Calculated properties

Crystal	Space group	System	Theory	Remark	Conduction-band effective mass [m_0]	experimental value
cesium magnesium tin selenide (Cs<sub>2</sub>MgSnSe<sub>4</sub>)	#121	-	WC	-	0.29	-
BaSiN2	I-42d	-	SCAN+rVV10	-	0.76	-
barium tin telluride (Ba<sub>2</sub>SnTe<sub>3</sub>)	#15	-0.75% isotropic strain within the (001) plane	AM05	-	0.28	-
AgCuBi<sub>2</sub>O<sub>2</sub>Se<sub>2</sub>	#115	-	r2SCAN meta-GGA	-	0.19	-
strontium oxide (SrO<sub>2</sub>)	#139	at p = 12 GPa	MVS	-	0.56	-
ordered InBr<sub>0.8</sub>I<sub>0.2</sub>	#12	-	WC	doubtful	0.23	-
silver yttrium sulfide (AgYS<sub>2</sub>)	#160	-	SCAN	-	0.60	-
C<sub>8</sub>H<sub>18</sub>N<sub>2</sub>Te<sub>4</sub>	#12	at p = 2 GPa	r2SCAN+D3(BJ)	-	1.21	-
Ga<sub>7</sub>AlP<sub>4</sub>As<sub>4</sub>	#160	-	GGA-PBEsol	-	0.09	-
calcium scandium oxide (CaSc<sub>2</sub>O<sub>4</sub>)	#227	-	TPSS	-	0.85	-
α-PbO2-type SnO<sub>2</sub>	#60	-	r2SCAN meta-GGA	-	0.21	SnO2 (P42/mnm): electron mass 0.3 m_e (density-of-states)
CCl<sub>3</sub>F<sub>3</sub>Si	#12	-	r2SCAN+D3(BJ)	-	2.10	-
potassium thallium tantalum selenide (KTl<sub>2</sub>TaSe<sub>4</sub>)	#121	fixed RbTl<sub>2</sub>TaSe<sub>4</sub> cell	GAM	-	2.38	-
Pb<sub>4</sub>GeSe<sub>2</sub>Te<sub>3</sub>	#107	-	GGA-PBEsol	-	0.47	-
Se2S	P21	-	HSE06+D3	doubtful	0.64	-
C12H8O2S	C2/c	-	rVV10	-	3.56	-
orthorhombic Al4ZrGeS10	Amm2	(100) biaxial strain, ε_∥ = +1%, ε_⊥ = 0	GLLB-SC	doubtful	0.61	-
coesite (SiO2)	C2/c	-	r2SCAN meta-GGA	-	0.47	SiO2 (amorphous): electron mass 0.5 m_e (film, tunnelling effective mass, thermally grown thin oxide, Fowler-Nordheim tunnelling)
CdHg2ZnS4	P3m1	-	AM05	-	0.06	-
C4H5N3O2	P1	-1% uniaxial strain along [010]	r2SCAN+D3(BJ)	doubtful	2.59	-
copper aluminum telluride (CuAlTe<sub>2</sub>)	#122	+3% (001) biaxial strain, out-of-plane dimension fixed	GGA-PBEsol	-	0.09	-
BiSbO<sub>4</sub>	#141	-	WC	doubtful	1.31	-
cesium plutonium chloride (Cs<sub>2</sub>PuCl<sub>6</sub>)	#164	-	HSE06 hybrid DFT	doubtful	3.91	-
LiNbO3-type ZnSnO3	R3c	+0.75% biaxial strain in the (11-20) plane	HSE06 hybrid DFT	-	0.23	-